crystal	symmetry	system	functional	remark	result
aqueous cleavage of the Hf-O bond of Hf(OH)3-OZr(OH)3 (a cluster model of doped or mixed HfO2) by acid hydrolysis with H3O⁺	-	1 M etchant, +3 explicit H2O, hydrolytic cleavage	ωB97M-V/C-PCM//B3LYP-D4	this method missed its lab check; the change with temperature is unreliable; a lower path may exist; the metal has fewer neighbors than in many solids, so may react far more easily than its film; the metal may hold too few waters; ωB97M-V's barriers on metals are below measured ones; forms with a further bridge, which can be much lower, were left out	log10 of the Eyring rate per bond in s⁻¹ (80 °C, 1 mol/L of etchant) 1.3; log10 of the Eyring rate per bond in s⁻¹ (160 °C, 1 mol/L of etchant) 3.1
α-alumina	R-3c, rhombohedral	Ca<sub>Al</sub>–Hf<sub>Al</sub> pair, charge -1, spin 1/2, about C3 symmetry, nucleus: Al with 6 O at 1.81 to 2.01 Å, 2.9 Å from the atom with the most spin, mean of 3 alike	r2SCAN on HSE06 geometries	the isotropic part lacks core polarization	isotropic ²⁷Al hyperfine coupling a 10.8 MHz; axial ²⁷Al hyperfine coupling b (A∥ = a + 2b) 0.45 MHz